PBEsol predicts that the band of the antisymmetric deformation of CH3 bonded to N (8 modes per cell) at the reacting site after the step O-Mo(NMe2)3* → O-MoH(NMe2)2* + MeN=CH2 (earlier: Mo(NMe2)4 binds at O-H and loses NMe2 as HNMe2) on α-cristobalite SiO₂(101) slab bearing 4.9 single silanols (≡Si-OH) per square nanometer of surface (1.6 nm² supercell) (remark: not checked against measurements; the product may have lower forms) has an infrared intensity (per cell, field normal to the surface) of 28 km/mol.